Simulation summary

Within r²SCAN+U+rVV10, NiCsI3 (space group P63/mmc) is found to have a vibrational Helmholtz free energy at 50 K of 13 meV per atom, a vibrational Helmholtz free energy at 100 K of 2 meV per atom, a vibrational Helmholtz free energy at 200 K of -34 meV per atom, a vibrational Helmholtz free energy at 298 K of -82 meV per atom, a vibrational Helmholtz free energy at 600 K of -275 meV per atom and a vibrational Helmholtz free energy at 1000 K of -590 meV per atom. Within r2SCAN meta-GGA, GaLiCs2F6 (space group P-3m1) is found to have a vibrational Helmholtz free energy at 50 K of 43 meV per atom, a vibrational Helmholtz free energy at 100 K of 39 meV per atom, a vibrational Helmholtz free energy at 200 K of 21 meV per atom, a vibrational Helmholtz free energy at 298 K of -6 meV per atom, a vibrational Helmholtz free energy at 600 K of -129 meV per atom and a vibrational Helmholtz free energy at 1000 K of -350 meV per atom. Within r2SCAN meta-GGA, L12 AgCu3 (space group Pm-3m) is found to have a vibrational Helmholtz free energy at 50 K of 27 meV per atom, a vibrational Helmholtz free energy at 100 K of 23 meV per atom, a vibrational Helmholtz free energy at 200 K of 2 meV per atom, a vibrational Helmholtz free energy at 298 K of -30 meV per atom, a vibrational Helmholtz free energy at 600 K of -172 meV per atom and a vibrational Helmholtz free energy at 1000 K of -419 meV per atom. Within r²SCAN+U, NiBi2O6 (space group P42/mnm) is found to have a vibrational Helmholtz free energy at 50 K of 61 meV per atom, a vibrational Helmholtz free energy at 100 K of 59 meV per atom, a vibrational Helmholtz free energy at 200 K of 49 meV per atom, a vibrational Helmholtz free energy at 298 K of 31 meV per atom, a vibrational Helmholtz free energy at 600 K of -62 meV per atom and a vibrational Helmholtz free energy at 1000 K of -241 meV per atom.